Simulation summary

Task: estimate the MS2 result for AlGa₇As₆Sb₂ (Pm, monoclinic) (remark: doubtful: it includes the strain energy of another functional's geometry).
Answer: heat of formation -0.28 eV per atom

Q: What does PBE+D3(BJ) give for In2Sb2SeTe5 (Cm)?
A: The heat of formation is -0.14 eV per atom.

Task: estimate the MS2 result for NbTiSi₄ (Amm2, orthorhombic) (remark: doubtful: it includes the strain energy of another functional's geometry).
Answer: heat of formation -0.35 eV per atom

Q: What does PBEsol give for GaInSc₂O₆ (P6̄m2, hexagonal)?
A: The heat of formation is -2.61 eV per atom.

Q: What does LDA give for Co₂Li₉Ca (P6/mmm, hexagonal) (remark: doubtful: it includes the strain energy of another functional's geometry)?
A: The heat of formation is 0.28 eV per atom.

Q: What does PET-OMat-S (machine-learned potential) give for Sn₂GeSi (P3m1, trigonal)?
A: The heat of formation is 0.10 eV per atom.

Q: What does PBEsol give for In₄PSb₃ (Pmm2, orthorhombic)?
A: The heat of formation is -0.08 eV per atom.

Task: estimate the PBE result for VNbMoSi₆ (P2, monoclinic).
Answer: heat of formation -0.49 eV per atom

Task: estimate the LDA result for a sheet of In2TeSe.
Answer: heat of formation -0.36 eV per atom

Task: estimate the SevenNet-l3i5 (machine-learned potential) result for NbVC₂ (P6̄m2, hexagonal).
Answer: heat of formation -0.25 eV per atom

Q: What does rSCAN give for CuAl2-type CrSb₂ (I4/mcm, tetragonal) (ferromagnetic order) (remark: doubtful: it includes the strain energy of another functional's geometry)?
A: The heat of formation is 0.17 eV per atom.

Q: What does PBEsol give for HgMg₂SeTe₂ (P3m1, trigonal)?
A: The heat of formation is -0.67 eV per atom.

Task: estimate the PBEsol result for HfAl₂BaO₆ (R32, rhombohedral).
Answer: heat of formation -2.98 eV per atom

Task: estimate the PET-OMat-S+D3(BJ) (machine-learned potential) result for Ga₆InAlSb₆As₂ (Imm2, orthorhombic).
Answer: heat of formation -0.08 eV per atom

Task: estimate the PBE+D3(BJ) result for Mo3ReS8 (Imm2).
Answer: heat of formation -0.86 eV per atom

Task: estimate the PBEsol result for AuAg3Sn4 (P2/m).
Answer: heat of formation -0.07 eV per atom

Q: What does PBE give for In₆Te₇ (P2₁/m, monoclinic) (remark: doubtful: it includes the strain energy of another functional's geometry)?
A: The heat of formation is -0.25 eV per atom.

Q: What does PBE give for RuWTa (P3m1, trigonal)?
A: The heat of formation is 0.15 eV per atom.

Task: estimate the r2SCAN+D3(BJ) result for AgAuO₈Br₂ (R3m, rhombohedral) (remark: doubtful: it includes the strain energy of another functional's geometry).
Answer: heat of formation 0.47 eV per atom

Task: estimate the PBE result for InScCs₂F₆ (Fm3̄m, cubic).
Answer: heat of formation -3.06 eV per atom

Task: estimate the PET-OMat-S (machine-learned potential) result for Pb₄ReMnSr₂ (I4̄m2, tetragonal) (remark: doubtful: it relaxed to a cell whose proportions differ from the given one's by over 8%).
Answer: heat of formation 0.15 eV per atom

Task: estimate the RPBE+D3 result for GaInSeTe (Cm, monoclinic) (remark: doubtful: it includes the strain energy of another functional's geometry).
Answer: heat of formation -0.45 eV per atom

Q: What does PET-OMat-S (machine-learned potential) give for SnSi₂ (P3m1, trigonal)?
A: The heat of formation is 0.17 eV per atom.

Task: estimate the rSCAN result for Al₂GaScN₄ (P3m1, trigonal).
Answer: heat of formation -1.38 eV per atom